Calculated properties

Crystal  Space group  Case  Theory  Remark  Result
Mo2N  I41/amd  dissolved Co, rich limits set by the pure elements or spontaneous vacancies, ignoring other compounds  r²SCAN  not checked against measurements; the host's order may not be its lowest; the perfect host can distort, which makes this less sure; a lower, rearranged form of the interstitial may be missing; this route is in doubt  Q_int (equilibrium, Mo-rich, from the most stable site) 4.37 eV; Q_int (equilibrium, N-rich, from the most stable site) 4.40 eV
HfN  Fm-3m  solute Li atoms, chemical potentials bounded by the elemental phases or spontaneous vacancy formation, competing compounds not considered  PBEsol on r2SCAN geometries  not checked against measurements  Q_int (equilibrium, Hf-rich, from the most stable site) 5.82 eV; Q_int (equilibrium, N-rich, from the most stable site) 7.72 eV